r2SCAN gives Li3Ga2 [R-3m] a shear modulus of 39 GPa and a Young's modulus of 90 GPa. HSE06 predicts that AsSe2 [C2] has a calculated energy band gap of 1.64 eV. r2SCAN predicts that Ba24Zr5RuO36 [P-3] has a cell volume per atom of 18.2 Å3/atom. r2SCAN+rVV10 gives Ba2BiInSe5 [Cmc2_1] a formation energy from the elements of -1.45 eV atom⁻¹. optB86b-vdW gives Sr2PtAl [R3m] a calculated density of 5.01 g/cc, an E_compound − E_competing phases of 35 meV/atom and a DOS at EF of 0.88 per eV per atom. r2SCAN with the RPA's correction predicts that a neutral N vacancy (V_N) in CaNiBN [P4/nmm] has a RPA-corrected nitrogen vacancy formation energy of 3.03 eV. r2SCAN predicts that Y5Pd2Te2 [Cmcm] has a calculated energy band gap of 0.00 eV. r2SCAN predicts that a (110) slab of L21 Pd2MnIn has a work function of 4.43 eV.